{"compound": "tetragonal LaAg2In2", "space_group": "#139", "method": "TM", "density of states within about 0.4 eV of the Fermi level [states/eV per atom]": 0.616}
{"compound": "tetragonal Fe2PtNi3", "space_group": "#123", "method": "OFR2", "density of states within about 0.4 eV of the Fermi level [states/eV per atom]": 1.000, "spin polarisation near the Fermi level [%]": -45.19, "largest spin moment on one atom [μB]": 2.763}
{"compound": "orthorhombic Ta4ReWMn2", "space_group": "#25", "method": "r2SCAN+rVV10", "density of states within about 0.4 eV of the Fermi level [states/eV per atom]": 0.443}
{"compound": "tetragonal ordered Ta0.5Nb0.5Al3", "space_group": "#123", "system": "(1,1) superlattice", "method": "HSE", "density of states within about 0.4 eV of the Fermi level [states/eV per atom]": 0.120}